Calculated properties

Compound	Method	Remark	ΔH‡ (298 K), one step [kJ mol⁻¹]	Gibbs free energy of activation at 298 K and 1 bar (one step) [kJ mol⁻¹]	Gibbs free energy of activation at 500 K and 1 bar (one step) [kJ mol⁻¹]	Gibbs free energy of activation at 700 K and 1 bar (one step) [kJ mol⁻¹]
gas-phase reaction In(NEtMe) → InH + MeN=CHMe	ωB97M-V//PBE0-D3(BJ)	not checked against measurements; the saddle lies below the separated products	119.2	117	116	115